Formula & System & Functional & Remark & Result \\
\hline
near-interfacial V_O in an amorphous HfO₂/InGaZn₄O₇ bilayer, both layers amorphous & 2.9 Å into the amorphous InGaZn4O7 from interface 2, total charge +1, reaction: H in the O vacancy → the vacancy + H on a nearby anion & DFT (r2SCAN) & one path at one site in one model; an end point may not be fully relaxed; may include a change elsewhere in the stack; more than one step, with one saddle converged; not checked against measurements & forward reaction barrier 0.93 eV; activation energy of the reverse reaction 0.64 eV \\
rock salt AlN with Zn on 12.5% of the cation sites and Mo on 4.17% of the cation sites & stress-free, one quasi-random Al40Zn6Mo2N48 cell & r2SCAN+rVV10 & - & effective coordination number of Al 5.9; mean bond distance of Al to its bonded neighbours 2.027 Å; effective coordination number of Zn 5.8; mean bond distance of Zn to its bonded neighbours 2.126 Å; effective coordination number of Mo 5.3; mean bond distance of Mo to its bonded neighbours 1.987 Å \\